Hf3S (Cmcm) by r2SCAN → absorptive part of the interband relative permittivity at 0.5 eV 53, absorptive part of the interband relative permittivity at 0.75 eV 36, absorptive part of the interband relative permittivity at 1 eV 31, absorptive part of the interband relative permittivity at 1.25 eV 29, absorptive part of the interband relative permittivity at 1.5 eV 23, absorptive part of the interband relative permittivity at 2 eV 24